DFT results

formula; space group; system; method; remark; result
orthorhombic CoCuTi; No. 63; -; PBEsol+DMFT; -; "largest local d moment surviving at long times in the paramagnet 0.164 Bohr magnetons; maximum equal-time d-shell moment 1.623 Bohr magnetons; mass enhancement m*/m 1.307"
rhombohedral HfNb3O6; No. 148; -; PBEsol+DMFT; -; "largest local d moment surviving at long times in the paramagnet 0.000 Bohr magnetons; maximum equal-time d-shell moment 1.516 Bohr magnetons"
trigonal S6Sn2Ti; No. 162; -; PBEsol+DMFT; -; "largest local d moment surviving at long times in the paramagnet 0.004 Bohr magnetons; maximum equal-time d-shell moment 1.383 Bohr magnetons"
monoclinic FeNiPt10; No. 10; -; PBEsol+DMFT; not the ground state; "largest local d moment surviving at long times in the paramagnet 2.920 Bohr magnetons; maximum equal-time d-shell moment 3.046 Bohr magnetons"
Sr2Cu3O5; Immm; -2.25% biaxial strain in the (001) plane, other dimensions held; PBEsol+DMFT; -; "largest local d moment surviving at long times in the paramagnet 0.768 Bohr magnetons; maximum equal-time d-shell moment 0.943 Bohr magnetons"
tetragonal CrFe2Ru; No. 99; -; PBEsol+DMFT; not the ground state; "largest local d moment surviving at long times in the paramagnet 2.019 Bohr magnetons; maximum equal-time d-shell moment 2.479 Bohr magnetons"
tetragonal AlCoSn; No. 107; -; PBEsol+DMFT; -; "largest local d moment surviving at long times in the paramagnet 0.130 Bohr magnetons; maximum equal-time d-shell moment 1.351 Bohr magnetons; mass enhancement m*/m 1.274"
tetragonal As2HfMn2; No. 139; ε_biax = +0.5% in the (110) plane; PBEsol+DMFT; -; "largest local d moment surviving at long times in the paramagnet 0.476 Bohr magnetons; maximum equal-time d-shell moment 1.944 Bohr magnetons; mass enhancement m*/m 1.503"